PbFCl-type BaIF was studied in HSE06, where its computed VBM–CBM gap equals 4.99 eV.

Within r²SCAN, NdNiGe (Pnma, no. 62) (remark: 4f moments left out) is found to have a total magnetic moment per atom of 0.00 μ_B/atom.

Within r²SCAN, a (10$\bar{1}$1)-oriented surface of Cs$_{2}$Pd$_{3}$Bi (R$\bar{3}$m, no. 166) (a different cut) (remark: perhaps lowered by a distortion) is found to have a surface energy σ of 0.17 J/m².

zinc-doped GaSb with a dopant concentration of 10^20.37 cm⁻³, annealed at 400 °C after growth at 700 °C, an anion share of 0.6 and a hydrogen partial pressure of 10^−1 bar was studied in HSE (33% exact exchange) defect energies in mass action, where its base-10 logarithm of the hole concentration per cm³ equals 20.37 and its thermodynamic supersaturation equals -0.127 eV.

Within HSE06, TlPaO$_{3}$ (Pm$\bar{3}$m, no. 221) is found to have a computed VBM–CBM gap of 4.13 eV.

bis(dimethylamino)methylsilane at 100 °C was studied in our DFT code (PBE-D3), where its reaction energy on oxide equals -0.68 eV and its log10 of the fractional coverage of the slower surface equals -7.83.

Within r2SCAN+rVV10, Y$_{2}$NiBr (Pnma, no. 62) is found to have a ΔH$_{f}$ of -0.88 eV/atom.

GaN with the Li–O pair defect was studied in VASP (PBE+U), where its defect level (VBM = 0) equals 0.8984 eV, its hole-capture barrier energy equals 0.0778 eV, its deep-level transient spectroscopy (DLTS) peak temperature equals 369 K and its radiative electron trapping coefficient equals 0.190 10⁻¹³ cm³/s.

Within r²SCAN, Ag2Si4O9 (P1) is found to have a cell volume per atom of 15.3 Å^3/atom.

Within r²SCAN, Sb$_{2}$O$_{3}$(OH) (P1, no. 1) is found to have a computed E$_{g}$^dir of 3.03 eV.

Within HSE06+D3, HgS$_{2}$O$_{7}$ (P2$_{1}$/c, no. 14) is found to have a computed VBM–CBM gap of 4.55 eV.

K$_{3}$BP$_{2}$ (Immm, no. 71) was studied in r2SCAN+rVV10, where its G equals 7 GPa and its E equals 19 GPa.